Simulation summary

compound  symmetry  method  result
Nb1 O4 Rh1  Cmmm  r2SCAN meta-GGA  shear modulus 74 GPa; Young's modulus 202 GPa
Nb5 Te2 Tl2  P4/mmm  r2SCAN+rVV10  volume 22.7 Å³/atom